Calculated properties

The (110) surface of Hf2TaAu (space group P4/mmm) (7.1 Å film) was studied in HSE06, where its work function φ equals 4.2 eV. An atomically thin sheet of Zr3NbTe8 (space group No. 166) (1-layer slab) was studied in r²SCAN+D3(BJ) (remark: doubtful), where its work function φ equals 4.8 eV. Within r²SCAN, Mo10B5C (space group No. 67) (middle pair) is found to have a density of states within about 0.4 eV of the Fermi energy of 0.517 states/eV per atom. Ca6Sn2NF (space group Fm-3m) was studied in r²SCAN+SOC, where its formation energy per atom equals -1.4 eV/atom.